First-principles data

the gas-phase dissociation MoO2FCl → MoOFCl + O was studied in B2GP-PLYP-D3(BJ)//ωB97X-D3(BJ) (remark: not checked against measurements), where its BDE(0 K) equals 6.49 eV. gas-phase SiF3(NH3) fragmenting into SiF2(NH3) and atomic fluorine was studied in PBE0-D3(BJ)//ωB97X-D3(BJ) (remark: not checked against measurements), where its BDE(0 K) equals 4.27 eV. the removal of CF3 from gaseous ZnH(CF3) to leave ZnH was studied in PBE0-D3(BJ)//ωB97X-D3(BJ) (remark: not checked against measurements), where its BDE(0 K) equals 2.95 eV. Within PBE0-D3(BJ)//ωB97X-D3(BJ), gas-phase SnH3Cl fragmenting into SnH2Cl and atomic hydrogen (remark: not checked against measurements) is found to have a BDE(0 K) of 3.02 eV. Within B2GP-PLYP-D3(BJ)//ωB97X-D3(BJ), the gas-phase dissociation AlH(OEt) → AlH + OEt (remark: not checked against measurements; a structure keeps a stray imaginary mode) is found to have a BDE(0 K) of 3.50 eV. the gas-phase dissociation GaCl2(SMe) → GaCl(SMe) + Cl was studied in PBE0-D3(BJ)//ωB97X-D3(BJ) (remark: not checked against measurements), where its BDE(0 K) equals 4.16 eV. Within B2GP-PLYP-D3(BJ)//ωB97X-D3(BJ), the gas-phase dissociation RhI(CO)2 → Rh(CO)2 + I (remark: not checked against measurements) is found to have a BDE(0 K) of 2.68 eV. the gas-phase dissociation GeFCl2 → GeCl2 + F was studied in B2GP-PLYP-D3(BJ)//ωB97X-D3(BJ) (remark: not checked against measurements), where its BDE(0 K) equals 3.16 eV. gas-phase MoCl3Br2 fragmenting into MoCl3Br and atomic bromine was studied in B2GP-PLYP-D3(BJ)//ωB97X-D3(BJ) (remark: not checked against measurements), where its BDE(0 K) equals 1.52 eV. Within B2GP-PLYP-D3(BJ)//ωB97X-D3(BJ), the gas-phase dissociation CrO2F2 → CrO2F + F (remark: not checked against measurements; the double hybrid and the other functionals disagree; spin-contaminated) is found to have a BDE(0 K) of 7.36 eV. Within B2GP-PLYP-D3(BJ)//ωB97X-D3(BJ), the gas-phase dissociation PCl2(OSiMe3) → PCl2 + OSiMe3 (remark: not checked against measurements) is found to have a BDE(0 K) of 4.46 eV. Within ωB97M-V//ωB97X-D3(BJ), the removal of OH from gaseous WF4(OH) to leave WF4 (remark: not checked against measurements) is found to have a BDE(0 K) of 3.90 eV.